amorphous indium gallium zinc oxide with an atomic ratio of In:Ga:Zn = 1:4:1, In atom (bonded to 6 O; 3.69 Å from the defect) at an O vacancy (charge +2; the missing O was bonded to 1 In, 2 Ga and 1 Zn; nearest metals Ga at 1.9 Å, Zn at 2.2 Å, In at 2.3 Å, Ga at 2.4 Å and Ga at 3.5 Å) / HSE06 on r2SCAN geometries (remark: such values missed their lab check, which had only other elements; a learned potential made the glass; includes a lasting rearrangement of the glass; the sign means little, as η is near 1) / nuclear quadrupole interaction constant C_Q(¹¹⁵In) 240 MHz
RuAl (space group Pm-3m), randomly placed Ar atoms on Ru sites, 6.1 per 100 lattice sites, or 12% of the Ru sites / PBEsol (remark: many defects may have changed form on relaxing) / DOS at E_F 0.62 states/(eV atom)
OH⁻ attack on an AlF2(H2O)-NHAl(OH)2(H2O) cluster representing AlN with Al–N bond rupture in aqueous medium, 3 further explicit waters, etchant at 1 mol/L, hydrolysis / r2SCAN-D4/SMD//B3LYP-D4 (remark: this method missed its lab check; the change with temperature is unreliable; the metal has fewer neighbors than in many solids, so may react far more easily than its film; the metal may hold too few waters; ωB97M-V's barriers on metals are below measured ones; forms with a further bridge, which can be much lower, were left out) / log10(k_Eyring/s⁻¹) per bond at 80 °C with 1 mol/L etchant 7.2
LaAlO3 (amorphous), reaction Al-O + H2O → Al-OH + H-O of one molecule with one Al-O bond, at one 1.75 Å bond picked as typical, with the attacked Al bonded to 4 O, and the leaving O to 2 Al and 2 La at angles of 85°, 121° and 126° to the bond, in the product / r2SCAN+rVV10 (remark: a learned potential made the glass; other bonds change too) / distance of the departing oxygen atom from the attacked aluminum atom 3.00 Å / Al···O separation of the attacked centre and the guest molecule's O 1.82 Å / separation between the incoming molecule's O and the transferred H 3.29 Å / d(O_leaving–H_transferred) 0.97 Å
bare Si(111), with adatoms and rest atoms (2×2), C atom (bonded to 3 H and C) of intact adsorbed EtOH, coverage 0.65 per nm² / PBEsol ΔSCF on r2SCAN+rVV10 geometries (remark: not checked against measurements; the real surface's full reconstruction is left out) / ΔBE(C 1s) relative to the C bonded to 3 H and C in gaseous C2H5OH -0.17 eV
Ti-doped ZnO (P63mc, 1.39% of Zn sites substituted, 5.9×10²⁰ cm⁻³), periodic array of neutral dopants, at the undoped r2SCAN lattice, no spin-orbit coupling / LAK on r2SCAN geometries (remark: not checked against measurements) / height of the Fermi level above the conduction band bottom for rigid-band doping of the pure crystal to the same free-electron density 1.181 eV / rigid-band density of states at the Fermi level of the undoped host at the same electron concentration 2e+21 per eV per cm³
O at the coincidence interface of Cu(111) with W(110), one solute atom per 1.11 nm², matched at 10:8 surface cells, rotated by 5.3°, W strained by -0.3% and -2.3% / PBEsol (remark: the same calculation in r2SCAN missed its lab check; an idealized interface, with no sites tried inside the W; the conductor would break within itself first) / Rice-Wang change in cleavage work per impurity atom (negative when embrittling), impurity left on the Cu side of the cleaved interface -0.47 eV
(0001) face of ruthenium with 25% of its hcp hollows filled by oxygen in a 2×2 superstructure, O atom (in a molecule with no bond to the surface; bonded to C and Si) of intact adsorbed SiMe3(OMe), coverage 0.99 per nm² / RPBE ΔSCF on r2SCAN+rVV10 geometries (remark: not checked against measurements) / core-level O 1s binding-energy shift (relative to O bonded to C and Si in gaseous SiMe3(OMe), after adding the adsorbate-free surface's work function) -0.53 eV
In-Zn-O in the amorphous phase (In:Zn at. ratio 1:1), O atom (bonded to 2 In and 2 Zn at 2.05 to 2.12 Å), defect-free, quenched sample 5 / LAK on r2SCAN geometries (remark: such values missed their lab check; a learned potential made the glass) / ¹⁷O QCC (C_Q) -2.75 MHz
fluorite calcium fluoride, Au_i, in the lowest form on its migration path / HSE06 (remark: not checked against measurements) / isotropic elastic dipole in charge state +1 with the Fermi level at the VBM (positive for lattice expansion) 11.2 eV
hexagonal silicon carbide (space group P63mc), C knock-on, 4H polytype, on one of the polytype's inequivalent sites, bonded to 4 Si, 192-atom cell at 0 K, kicked about 3° off [0001], 68° from pointing at a bonded neighbour, on a line that passes 0.2 Å from the Si atom 3.1 Å ahead / r2SCAN molecular dynamics / highest kinetic energy reached by any atom except the primary knock-on atom after a recoil of 35.7 eV 14.1 eV / highest kinetic energy reached by any atom except the primary knock-on atom after a recoil of 42.8 eV 19.2 eV / highest kinetic energy reached by any atom except the primary knock-on atom after a recoil of 51.4 eV 25.2 eV / highest kinetic energy reached by any atom except the primary knock-on atom after a recoil of 61.6 eV 32.4 eV / highest kinetic energy reached by any atom except the primary knock-on atom after a recoil of 74 eV 41.0 eV / highest kinetic energy reached by any atom except the primary knock-on atom after a recoil of 88.7 eV 50.1 eV
InSb:Ge (F-43m, N_Ge = 9.0×10²⁰ cm⁻³, 6.25% of In sites), periodic array of neutral dopants, at the undoped r2SCAN+rVV10 lattice, no spin-orbit coupling / LAK on r2SCAN geometries (remark: not checked against measurements; its carriers are neither clearly free nor bound; the conduction band edge is ill-defined) / energy change from undoped to doped crystal for the lowest majority-spin sublevel of the conduction band minimum -0.359 eV / spectral weight of the lowest sublevel of the split conduction band edge (majority spin) 83 % / ΔE on doping (2nd-lowest sublevel of the split CB edge, majority spin) 0.883 eV / spectral weight of the second-lowest level into which the conduction band edge splits, majority spin 14 %
hexagonal zinc oxide (space group P63mc), Na_Zn at a perfect a-type screw dislocation in the basal plane, Burgers vector 1/3⟨11-20⟩, line along ⟨11-20⟩, core structure: shuffle set, in the middle of a six-membered ring, one defect per 12.9 Å of line / r2SCAN (remark: this method missed its lab check in Si) / segregation energy to the dislocation for charge state -1, sign chosen so that positive means attraction 0.59 eV
surface Co(CO)3(NO) splitting into Co(CO)3 and NO, all adsorbed, on Co/Si-terminated CoSi(100) precovered with 5.1 CH3 per nm², 1.17 nm² cell / harmonic transition-state theory on RPBE//rev-vdW-DF2 (remark: the barrier may be too high, as the path starts above the reactants' lowest state; the saddle has no imaginary mode on a rigid slab; the surface itself rearranges; the layer rearranges into a higher form than its reference, and a lower one may exist; any barrier to entering the layer is left out; may be too fast, as any rise to the separated fragments isn't counted; further bonds break past the saddle) / log₁₀ of the reaction probability per gas-surface collision at 300 °C, without blocking by the layer -13.2
near-interfacial indium vacancy in the Al2O3/In0.5Ga0.5As(110) system, 2.6 Å into the In0.5Ga0.5As from interface 2, the lower (110) face of In0.5Ga0.5As against Al2O3, at a site bonded to 4 As / TASK (remark: one site in one model; one charge is only metastable; includes a wider rearrangement of the stack; the defect moves or rebonds away from this site; not converged with the cell's size; an unsure charge correction; the same calculation in HSE06 missed its lab check) / E_t − E_v (0/-1), In0.5Ga0.5As -1.78 eV
α-In2Se3-type Al2S2Se QL, atomic order S-Al-S-Al-Se (bottom first), the polar form is the one with its fourfold metal below, in the reversed form with its fourfold metal above, on the polar form's lattice / PBEsol (remark: not checked against measurements) / E_VBM − E_vac (top side) -5.194 eV / CB edge position vs. top vacuum level -2.899 eV
near-interface H interstitial at coherently strained Al0.5Ga0.5N on GaN(0001), 5.3 Å into the GaN from interface 1, the Ga face, (0001), of GaN against Al0.5Ga0.5N, bonded to 1 N at charge +1, bonded to 3 Ga at charge -1, Fermi level at the VBM of GaN, against H2 molecules / r2SCAN (remark: one site in one model; its depth differs with its charge; not checked against measurements) / defect formation energy in charge state +1 -0.16 eV
cubic copper (space group Fm-3m), Bi_Cu / r2SCAN (remark: not checked against measurements) / E_sol(Bi) vs. bulk Bi 1.94 eV
SiO2(101) (α-cristobalite, 4.9 NH2 nm⁻²), surface N atom (bonded to 2 H and Si, and to Hf of the adsorbate; level with the adsorbate-free surface's top heavy atom) beside intact adsorbed HfCl4, coverage 0.61 per nm² / r2SCAN+rVV10 (remark: one of several forms of this termination; the surface is metastable, as it has a lower form) / d(N–H) 1.02 Å / d(N–Si) 1.76 Å / interatomic distance of the N-Hf bond (substrate to adsorbate) 2.34 Å
hydrogenated amorphous silicon, with 10% H (modelled as H12Si108), reaction Si-H + HCl → Si-Cl + H2 of one molecule with one Si-H bond, mean over 3 typical bonds / rev-vdW-DF2 on r2SCAN+rVV10 geometries (remark: barely checked against measurements; a learned potential made the glass; some cells of the glass have a lower form; probably about 0.2 eV too low, to judge by coupled cluster on molecules) / TS energy (relative to the isolated molecule and bare glass) 1.10 eV
insertion reaction RhCl(CO)2 + GeH2 → Rh(GeH2Cl)(CO)2 in the gas phase / r2SCAN-D4//ωB97X-D3(BJ) (remark: the same calculation in ωB97M-V missed its lab check on transition metals' reaction enthalpies; the bond is only partly broken in the product) / H(products) − H(reactants) at 298 K -257.1 kJ mol⁻¹
free-standing (-111) slab of monoclinic (P21/c) Hf0.5Zr0.5O2 with 6 cation layers, Hf and Zr in alternate planes, with 2 H2O taken up on each face, doped with 2 Y for Hf and 1 O vacancy per 44 Å² cell, dopants in the second cation layer at the face with the higher vacuum level before doping / r2SCAN+rVV10 (remark: not checked against measurements; sensitive to the arrangement of H) / dopant-induced mean bond-vector change of cation layer 1 (layers counted from the face with the higher vacuum level prior to doping) 0.48 Å / dopant-induced mean bond-vector change of cation layer 2 (layers counted from the face with the higher vacuum level prior to doping) 0.47 Å / dopant-induced mean bond-vector change of cation layer 3 (layers counted from the face with the higher vacuum level prior to doping) 0.20 Å / dopant-induced mean bond-vector change of cation layer 4 (layers counted from the face with the higher vacuum level prior to doping) 0.10 Å / dopant-induced mean bond-vector change of cation layer 5 (layers counted from the face with the higher vacuum level prior to doping) 0.05 Å / dopant-induced mean bond-vector change of cation layer 6 (layers counted from the face with the higher vacuum level prior to doping) 0.04 Å
amorphous Ni36Al24C40, melt-quenched, atoms at rest / LDA + Kubo-Greenwood on PBEsol geometries (remark: the same calculation in r2SCAN missed its lab check on glasses; some light atoms bonded to each other; not fully relaxed; a learned potential made the glass) / residual resistivity ρ_0 281 uOhm cm
hydroxylated α-Al2O3 (0001) facet with bridge-bonded OH at a surface concentration of 15.3/nm², Mg atom (bonded to 3 O of the surface) of the adsorbed product of the step O-H* + O-Mg(C5H5)* → (O)2Mg* + CpH (earlier: MgCp2 binds at O-H and loses Cp as CpH), coverage 0.73 per nm² / PBEsol ΔSCF on r2SCAN+rVV10 geometries (remark: not checked against measurements; the product may have lower forms) / Mg 2p3/2 CLS relative to Mg with 10 C neighbors in gaseous Mg(C5H5)2 -2.66 eV